DFT results

## B2AlN3 (I-4m2, tetragonal)
r2SCAN results
volume: 7.3 Å³/atom

## MoWTaC2 (R3m, rhombohedral)
PET-OMat-S (machine-learned potential) results
volume: 12.1 Å³/atom